DFT results

intermetallic NbMoCu6 (space group #123)
functional: DFT-LDA
density of electronic states g(E) within roughly 0.2 eV on either side of the Fermi level: 0.446 states/eV per atom